## LiGeBO4 in I-4, holes
r2SCAN + SOC results
thermoelectric power at 600 K and a carrier density of 1e+18 cm⁻³: 887 μV/K
thermoelectric power at 600 K and a carrier density of 1e+19 cm⁻³: 689 μV/K
thermoelectric power at 600 K and a carrier density of 1e+20 cm⁻³: 491 μV/K
thermoelectric power at 600 K and a carrier density of 1e+21 cm⁻³: 292 μV/K

## divanadium pentoxide in P21/c, negative charge carriers (e⁻)
r2SCAN + SOC results
thermoelectric power at 600 K and a carrier density of 1e+18 cm⁻³: -671 μV/K
thermoelectric power at 600 K and a carrier density of 1e+19 cm⁻³: -474 μV/K
thermoelectric power at 600 K and a carrier density of 1e+20 cm⁻³: -286 μV/K
thermoelectric power at 600 K and a carrier density of 1e+21 cm⁻³: -134 μV/K

## Nb2SbO7F in Cmmm, hole transport
r2SCAN + SOC results
thermoelectric power at 600 K and a carrier density of 1e+18 cm⁻³: 758 μV/K
thermoelectric power at 600 K and a carrier density of 1e+19 cm⁻³: 560 μV/K
thermoelectric power at 600 K and a carrier density of 1e+20 cm⁻³: 362 μV/K
thermoelectric power at 600 K and a carrier density of 1e+21 cm⁻³: 169 μV/K

## Ba3Sr4O7 in Immm, electrons
HSE06 + SOC results
thermoelectric power at 600 K and a carrier density of 1e+18 cm⁻³: -597 μV/K
thermoelectric power at 600 K and a carrier density of 1e+19 cm⁻³: -399 μV/K
thermoelectric power at 600 K and a carrier density of 1e+20 cm⁻³: -207 μV/K
thermoelectric power at 600 K and a carrier density of 1e+21 cm⁻³: -67 μV/K

## LaYCu2O4 in P-3m1, negative charge carriers (e⁻)
r2SCAN + SOC results
thermoelectric power at 600 K and a carrier density of 1e+18 cm⁻³: -692 μV/K
thermoelectric power at 600 K and a carrier density of 1e+19 cm⁻³: -493 μV/K
thermoelectric power at 600 K and a carrier density of 1e+20 cm⁻³: -298 μV/K
thermoelectric power at 600 K and a carrier density of 1e+21 cm⁻³: -120 μV/K

## Y2AgCuO4 in P-6m2, negative charge carriers (e⁻)
r2SCAN + SOC results
thermoelectric power at 600 K and a carrier density of 1e+18 cm⁻³: -578 μV/K
thermoelectric power at 600 K and a carrier density of 1e+19 cm⁻³: -380 μV/K
thermoelectric power at 600 K and a carrier density of 1e+20 cm⁻³: -191 μV/K
thermoelectric power at 600 K and a carrier density of 1e+21 cm⁻³: -50 μV/K

## Bi(SO4)F in C2/m, electrons
HSE06 + SOC results
thermoelectric power at 600 K and a carrier density of 1e+18 cm⁻³: -666 μV/K
thermoelectric power at 600 K and a carrier density of 1e+19 cm⁻³: -468 μV/K
thermoelectric power at 600 K and a carrier density of 1e+20 cm⁻³: -274 μV/K
thermoelectric power at 600 K and a carrier density of 1e+21 cm⁻³: -108 μV/K

## Na2CdSn in P63/mmc, holes
r2SCAN + SOC results
remark: The undoped crystal's own electrons and holes change the coefficient by 10 μV/K or more up to 10²⁰ per cm³ at 300 K, up to 10²⁰ at 600 K and up to 10²⁰ at 900 K, and the second set's often at heavier doping and lower temperature too. Those values, of which some even have their sign reversed, hang on the overlap, and on giving electrons and holes the same relaxation time. r2SCAN can close a real gap. HSE06 gives these bands no gap
thermoelectric power at 600 K and a carrier density of 1e+18 cm⁻³: 2 μV/K
thermoelectric power at 600 K and a carrier density of 1e+19 cm⁻³: 4 μV/K
thermoelectric power at 600 K and a carrier density of 1e+20 cm⁻³: 23 μV/K
thermoelectric power at 600 K and a carrier density of 1e+21 cm⁻³: 53 μV/K

## Li2Ga2GeS6 in Fdd2, hole transport
HSE06 + SOC results
thermoelectric power at 600 K and a carrier density of 1e+18 cm⁻³: 661 μV/K
thermoelectric power at 600 K and a carrier density of 1e+19 cm⁻³: 464 μV/K
thermoelectric power at 600 K and a carrier density of 1e+20 cm⁻³: 275 μV/K
thermoelectric power at 600 K and a carrier density of 1e+21 cm⁻³: 122 μV/K

## KNaSO4 in P3m1, hole transport
r2SCAN + SOC results
remark: The holes are so heavy that they may hop rather than move in bands, which the calculation assumes
thermoelectric power at 600 K and a carrier density of 1e+18 cm⁻³: 862 μV/K
thermoelectric power at 600 K and a carrier density of 1e+19 cm⁻³: 664 μV/K
thermoelectric power at 600 K and a carrier density of 1e+20 cm⁻³: 465 μV/K
thermoelectric power at 600 K and a carrier density of 1e+21 cm⁻³: 266 μV/K

## CaZnSi in P63/mmc, electrons
HSE06 + SOC results
thermoelectric power at 600 K and a carrier density of 1e+18 cm⁻³: -22 μV/K
thermoelectric power at 600 K and a carrier density of 1e+19 cm⁻³: -24 μV/K
thermoelectric power at 600 K and a carrier density of 1e+20 cm⁻³: -46 μV/K
thermoelectric power at 600 K and a carrier density of 1e+21 cm⁻³: -101 μV/K

## BiCuSF2 in Cmcm, hole transport
r2SCAN + SOC results
thermoelectric power at 600 K and a carrier density of 1e+18 cm⁻³: 732 μV/K
thermoelectric power at 600 K and a carrier density of 1e+19 cm⁻³: 535 μV/K
thermoelectric power at 600 K and a carrier density of 1e+20 cm⁻³: 342 μV/K
thermoelectric power at 600 K and a carrier density of 1e+21 cm⁻³: 171 μV/K

## Cs2KAl3F12 in R-3m, electrons
HSE06 + SOC results
thermoelectric power at 600 K and a carrier density of 1e+18 cm⁻³: -492 μV/K
thermoelectric power at 600 K and a carrier density of 1e+19 cm⁻³: -297 μV/K
thermoelectric power at 600 K and a carrier density of 1e+20 cm⁻³: -123 μV/K

## Ga7Se10 in R32, hole transport
HSE results
remark: The holes are so heavy that they may hop rather than move in bands, which the calculation assumes
thermoelectric power at 600 K and a carrier density of 1e+18 cm⁻³: 715 μV/K
thermoelectric power at 600 K and a carrier density of 1e+19 cm⁻³: 516 μV/K
thermoelectric power at 600 K and a carrier density of 1e+20 cm⁻³: 317 μV/K
thermoelectric power at 600 K and a carrier density of 1e+21 cm⁻³: 121 μV/K

## tungsten(IV) telluride in R3m, negative charge carriers (e⁻)
r2SCAN + SOC results
remark: The undoped crystal's own electrons and holes change the coefficient by 10 μV/K or more up to 10¹⁹ per cm³ at 900 K, and the second set's often at heavier doping and lower temperature too. Those values hang on the gap, and on giving electrons and holes the same relaxation time. r2SCAN usually makes a gap too narrow. HSE06 gives these bands a gap of 0.96 eV
thermoelectric power at 600 K and a carrier density of 1e+18 cm⁻³: -655 μV/K
thermoelectric power at 600 K and a carrier density of 1e+19 cm⁻³: -463 μV/K
thermoelectric power at 600 K and a carrier density of 1e+20 cm⁻³: -272 μV/K
thermoelectric power at 600 K and a carrier density of 1e+21 cm⁻³: -109 μV/K

## Na2Ba2B10O17(OH)2 in C2, electrons
HSE06 + SOC results
thermoelectric power at 600 K and a carrier density of 1e+18 cm⁻³: -528 μV/K
thermoelectric power at 600 K and a carrier density of 1e+19 cm⁻³: -331 μV/K
thermoelectric power at 600 K and a carrier density of 1e+20 cm⁻³: -150 μV/K
thermoelectric power at 600 K and a carrier density of 1e+21 cm⁻³: -36 μV/K

## stannite Cu2HgSiTe4, negative charge carriers (e⁻)
r2SCAN + SOC results
remark: The undoped crystal's own electrons and holes change the coefficient by 10 μV/K or more up to 10¹⁸ per cm³ at 300 K, up to 10¹⁹ at 600 K and up to 10¹⁹ at 900 K, and the second set's often at heavier doping and lower temperature too. Those values hang on the gap, and on giving electrons and holes the same relaxation time. r2SCAN usually makes a gap too narrow. HSE06 gives these bands a gap of 0.65 eV
thermoelectric power at 600 K and a carrier density of 1e+18 cm⁻³: -129 μV/K
thermoelectric power at 600 K and a carrier density of 1e+19 cm⁻³: -197 μV/K
thermoelectric power at 600 K and a carrier density of 1e+20 cm⁻³: -95 μV/K

## Ba2SrO3 in Fddd, hole transport
HSE06 + SOC results
thermoelectric power at 600 K and a carrier density of 1e+18 cm⁻³: 775 μV/K
thermoelectric power at 600 K and a carrier density of 1e+19 cm⁻³: 577 μV/K
thermoelectric power at 600 K and a carrier density of 1e+20 cm⁻³: 378 μV/K
thermoelectric power at 600 K and a carrier density of 1e+21 cm⁻³: 179 μV/K

## Sc3IrC4 in C2/m, negative charge carriers (e⁻)
r2SCAN + SOC results
remark: The undoped crystal's own electrons and holes change the coefficient by 10 μV/K or more up to 10²¹ per cm³ at 300 K, up to 10²¹ at 600 K and up to 10²¹ at 900 K, and the second set's often at heavier doping and lower temperature too. Those values, of which some even have their sign reversed, hang on the overlap, and on giving electrons and holes the same relaxation time. r2SCAN can close a real gap
thermoelectric power at 600 K and a carrier density of 1e+18 cm⁻³: 20 μV/K
thermoelectric power at 600 K and a carrier density of 1e+19 cm⁻³: 20 μV/K
thermoelectric power at 600 K and a carrier density of 1e+20 cm⁻³: 17 μV/K
thermoelectric power at 600 K and a carrier density of 1e+21 cm⁻³: -16 μV/K

## Sr2CaP2 in Cmc21, negative charge carriers (e⁻)
HSE06 + SOC results
thermoelectric power at 600 K and a carrier density of 1e+18 cm⁻³: -499 μV/K
thermoelectric power at 600 K and a carrier density of 1e+19 cm⁻³: -304 μV/K
thermoelectric power at 600 K and a carrier density of 1e+20 cm⁻³: -136 μV/K
thermoelectric power at 600 K and a carrier density of 1e+21 cm⁻³: -79 μV/K

## Zr3Al4C6 in R-3m, hole transport
HSE06 + SOC results
thermoelectric power at 600 K and a carrier density of 1e+18 cm⁻³: -1 μV/K
thermoelectric power at 600 K and a carrier density of 1e+19 cm⁻³: -1 μV/K
thermoelectric power at 600 K and a carrier density of 1e+20 cm⁻³: -1 μV/K
thermoelectric power at 600 K and a carrier density of 1e+21 cm⁻³: 2 μV/K

## Ag2PdSnF8 in P-1, negative charge carriers (e⁻)
r2SCAN + SOC results
remark: The undoped crystal's own electrons and holes change the coefficient by 10 μV/K or more up to 10¹⁸ per cm³ at 900 K, and the second set's often at heavier doping and lower temperature too. Those values hang on the gap, and on giving electrons and holes the same relaxation time. r2SCAN usually makes a gap too narrow. HSE06 gives these bands a gap of 2.94 eV
thermoelectric power at 600 K and a carrier density of 1e+18 cm⁻³: -770 μV/K
thermoelectric power at 600 K and a carrier density of 1e+19 cm⁻³: -572 μV/K
thermoelectric power at 600 K and a carrier density of 1e+20 cm⁻³: -373 μV/K
thermoelectric power at 600 K and a carrier density of 1e+21 cm⁻³: -172 μV/K

## Al2BiSb in I-42d, hole transport
r2SCAN + SOC results
remark: The undoped crystal's own electrons and holes change the coefficient by 10 μV/K or more up to 10¹⁸ per cm³ at 900 K, and the second set's often at heavier doping and lower temperature too. Those values hang on the gap, and on giving electrons and holes the same relaxation time. r2SCAN usually makes a gap too narrow. HSE06 gives these bands a gap of 0.86 eV
thermoelectric power at 600 K and a carrier density of 1e+18 cm⁻³: 506 μV/K
thermoelectric power at 600 K and a carrier density of 1e+19 cm⁻³: 311 μV/K
thermoelectric power at 600 K and a carrier density of 1e+20 cm⁻³: 137 μV/K

## TlPd3O4 in Fm-3m, hole transport
r2SCAN + SOC results
remark: The undoped crystal's own electrons and holes change the coefficient by 10 μV/K or more up to 10¹⁸ per cm³ at 900 K, and the second set's often at heavier doping and lower temperature too. Those values hang on the gap, and on giving electrons and holes the same relaxation time. r2SCAN usually makes a gap too narrow. HSE06 gives these bands a gap of 1.96 eV
thermoelectric power at 600 K and a carrier density of 1e+18 cm⁻³: 704 μV/K
thermoelectric power at 600 K and a carrier density of 1e+19 cm⁻³: 506 μV/K
thermoelectric power at 600 K and a carrier density of 1e+20 cm⁻³: 310 μV/K
thermoelectric power at 600 K and a carrier density of 1e+21 cm⁻³: 130 μV/K